Q: What does PBEsol give for tetragonal Ti₂Co₃Ni₂Al₃ in P4mm, No. 99 (uniaxial [100] strain of +4.5%, laterally clamped)?
A: The mean NN distance is 2.519 Å, the d_min(Ni–first shell) is 2.511 Å and the d_max from Ni to its first coordination shell is 2.962 Å.

Task: estimate the r²SCAN result for orthorhombic LiMnSbO in Pmma, No. 51 (at the lattice parameters of LiMnAsO).
Answer: mean NN distance 2.018 Å and average of the 15 shortest interatomic distances from the Sb site 3.013 Å

Task: estimate the r²SCAN result for cubic CaLaGa₄ in F4̄3m, No. 216 (at the lattice parameters of CaLaAl₄).
Answer: mean NN distance 3.013 Å and average of the 6 shortest interatomic distances from the Ga site 2.850 Å

Q: What does PBEsol give for orthorhombic MgZnV₂O₆ in Amm2, No. 38 (120° spiral spin structure)?
A: The mean NN distance is 1.819 Å.

Task: estimate the r²SCAN+D3(BJ) result for HfTiVTe6 in P3m1 (+1.6% biaxial strain in the (0001) plane, other dimensions held).
Answer: mean NN distance 2.799 Å, d_min(Te–first shell) 2.746 Å and d_max from Te to its first coordination shell 2.864 Å

Q: What does r²SCAN give for rhombohedral V₄Nb₃ in R3̄m, No. 166 (at the lattice parameters of V₄Mo₃)?
A: The mean NN distance is 2.578 Å and the average of the 8 shortest interatomic distances from the Nb site is 2.661 Å.

Task: estimate the r²SCAN result for monoclinic InCu₂SnBi in C2/m, No. 12 (at the lattice parameters of InAu₂SnBi).
Answer: mean NN distance 2.735 Å and mean first-shell distance at the Cu site 2.836 Å

Task: estimate the r²SCAN result for cubic PtLi₇ in Fm3̄m, No. 225 (+2% (001) biaxial strain) (remark: doubtful).
Answer: mean NN distance 2.777 Å and d_min(Li–first shell) 2.777 Å

Task: estimate the r²SCAN result for Cr₂GaC MAX phase (-3% (0001) biaxial strain, out-of-plane dimension fixed).
Answer: mean NN distance 2.092 Å, d_min(C–first shell) 1.933 Å and d_max from C to its first coordination shell 1.933 Å

Task: estimate the r²SCAN result for tetragonal CeCoGeH in P4/nmm, No. 129 (-2.4% (110) biaxial strain, out-of-plane dimension fixed).
Answer: mean NN distance 2.333 Å, d_min(Co–first shell) 2.332 Å and d_max from Co to its first coordination shell 2.332 Å

Task: estimate the PBEsol result for cubic NbRu₂Li in Fm3̄m, No. 225 (at the lattice parameters of NbRu₂Zn).
Answer: mean NN distance 2.647 Å and average of the 8 shortest interatomic distances from the Li site 2.647 Å

Task: estimate the r²SCAN result for orthorhombic La₃LuBiSb₃ in Amm2, No. 38 (+1.5% (001) biaxial strain, out-of-plane dimension fixed).
Answer: mean NN distance 3.222 Å, d_min(Bi–first shell) 3.207 Å and d_max from Bi to its first coordination shell 3.356 Å

Task: estimate the HSE06 result for trigonal Zn₃STe₂ in P3m1, No. 156 (uniaxial [11̄00] strain of +1%, laterally clamped).
Answer: mean NN distance 2.507 Å, d_min(S–first shell) 2.350 Å and d_max from S to its first coordination shell 2.517 Å

Task: estimate the r²SCAN+D3(BJ) result for trigonal Ti₂TaS₂Se₄ in P3m1, No. 156 (at the lattice parameters of Ti₂VS₂Se₄).
Answer: mean NN distance 2.519 Å and average of the 6 shortest interatomic distances from the Ta site 2.482 Å

Q: What does r²SCAN give for monoclinic Ba₄PtSeI₂ in P2/m, No. 10 (at the lattice parameters of Ba₄PtSI₂)?
A: The mean NN distance is 3.226 Å and the average of the 6 shortest interatomic distances from the Se site is 3.250 Å.

Q: What does r²SCAN give for monoclinic Ba₂AlGeP in P2₁/m, No. 11 (at the lattice parameters of Ba₂AlSnP)?
A: The mean NN distance is 2.721 Å and the average of the 2 shortest interatomic distances from the Ge site is 2.652 Å.